{"formula": "InGa2As2Sb", "sg": "P3m1, No. 156", "xc": "PBE+D3(BJ)", "remark": "doubtful: it includes the strain energy of another functional's geometry", "ΔHf [eV per atom]": -0.13}
{"formula": "Tl2Ga2SeTe3", "sg": "Fmm2, No. 42", "case": "+2% (100) biaxial strain", "xc": "DFT (LDA)", "mean atomic volume [A^3/atom]": 28.8}
{"formula": "C15 CaPd2", "sg": "Fd-3m", "case": "at 4 GPa", "xc": "DFT-r2SCAN", "lowest zone-center optical phonon frequency (negative if imaginary) [1/cm]": 67.50}
{"formula": "TiInO3", "sg": "R3c", "xc": "DFT (LDA)", "mean atomic volume [A^3/atom]": 11.0}
{"formula": "GeZr2O6", "sg": "Immm, No. 71", "xc": "revPBE", "remark": "doubtful: it includes the strain energy of another functional's geometry", "ΔHf [eV per atom]": -2.34}
{"formula": "TaW2Mo2C5", "sg": "P3m1", "case": "P3m1 order with 17% unlike pairs", "xc": "PET-OMat-S (machine-learned potential)", "mean atomic volume [A^3/atom]": 10.7}
{"formula": "intermetallic HfZr", "sg": "P-6m2, No. 187", "xc": "DFT-PBE", "electronic density of states near the Fermi level (within about 0.2 eV) [states/eV per atom]": 0.910, "average vF [10⁵ m/s]": 3.101}
{"formula": "Tl2As2SnS6", "sg": "P-3, No. 147", "xc": "DFT-PBE", "lowest zone-center optical phonon frequency (negative if imaginary) [1/cm]": 32.26}